Simulation summary

Calculations on GeSi4C5 (Cm) with HISS+SOC yield a density of states within about 0.2 eV of the Fermi energy of 0.087 states/eV per atom. With r2SCAN, we obtain for Ra2MgCaSe4 (P2/m) (on the lattice of Ba2MgCaSe4) an average nearest-neighbor distance of 2.993 angstrom and a mean bond length between the Ra site and its 6 nearest neighbours of 3.287 angstrom.